compound	space group	case	functional	result
InPd2La2	No. 127	-	r2SCAN	V/N 24.9 Å^3/atom
H3CO–Si–Si(NH)–Cl dimers at +1.5% strain	-	-	VASP (PBE, initial state)	ΔEB(N 1s) -0.38 eV
3R-MoS2	-	-	r2SCAN+D4	energy barrier for interlayer sliding 1.58 meV/Å²; interlayer slip barrier (harder-to-shear interface if there are two) 1.58 meV/Å²
Pt4SiP7	R3	-	r2SCAN	mass per unit volume 8.97 g/cc; formation energy ΔEcp relative to the most competing phases 43 meV atom⁻¹; cohesive energy 4.97 eV/atom; electronic density of states at the Fermi level N(EF) 0.27 per eV per atom
CuPb7I16	No. 12	-	rev-vdW-DF2	ΔHf -0.54 eV/atom
Os2YSiC	No. 63	H_i	r2SCAN	binding energy of an extra hydrogen atom to the host lattice -0.52 eV; relaxation volume of one H interstitial 2.0 Å^3; change in total magnetization of the cell upon insertion of one H atom 0.00 μB
Ni4SmSi	No. 65	-	r2SCAN	ΔHf -0.56 eV/atom
GaBa2SbO6	No. 225	(100) surface, against: water	HSE06, with the vacuum from r2SCAN+rVV10	HSE06 ionisation potential (IP) 5.81 eV; electron affinity (EA) from the HSE06 hybrid functional 3.55 eV
LiAsF6	No. 84	-	r2SCAN+rVV10	V/N 12.1 Å^3/atom
60 nm grain size Cu–0.23% Zr with Σ5(310) CSL boundaries	-	-	PBE	activation energy for host-metal diffusion in the solute-covered grain boundary 1.36 eV; energy change on segregation -1.80 eV
GaAs with a GaP content of 40%, doped with 10^18 Be atoms/cm³ and 10^18 N atoms/cm³, after growth at 600 °C with anion share 0.7	-	-	VASP (PBEsol)	log10 p (cm^-3) 17.92; μ − μ_sat 0.769 eV
AuPt7O16	No. 12	-	HSE06	net spin moment 0.04 Bohr magnetons per atom
CuHg3Te4	I-42m	(211) surface	PBE	E_surf 0.18 J/m2
Ir5Sr2B4	No. 69	(010) surface	RPBE	RPBE activation energy for N2 dissociation from the gas phase 1.14 eV; RPBE activation energy for N2* dissociation 2.39 eV; transition-state energy ETS for dissociative adsorption of N2 with the RPBE functional 1.14 eV; RPBE E_ads(N2, molecular) -1.25 eV; RPBE dissociative adsorption energy of N2 (adjacent fragments) 0.53 eV
NpAu2	P6/mmm	-	r2SCAN	net spin moment 0.00 Bohr magnetons per atom
GaN:Mg ([Mg] = 10^15.6 cm⁻³, growth temperature 750 °C, anion share 0)	-	-	our DFT code (r2SCAN)	electronic chemical potential μe at T = 300 K 0.269 eV